Within SCAN, Al4GaNP4 in Imm2, No. 44 (remark: doubtful: it includes the strain energy of another functional's geometry) is found to have a mixing energy relative to Ga5NP4 and Al5NP4 in the Imm2 structure of 19.54 meV/atom.

Al3Ga2NP4 in Imm2, No. 44 was studied in SCAN (remark: doubtful: it includes the strain energy of another functional's geometry), where its mixing energy relative to Ga5NP4 and Al5NP4 in the Imm2 structure equals 22.53 meV/atom.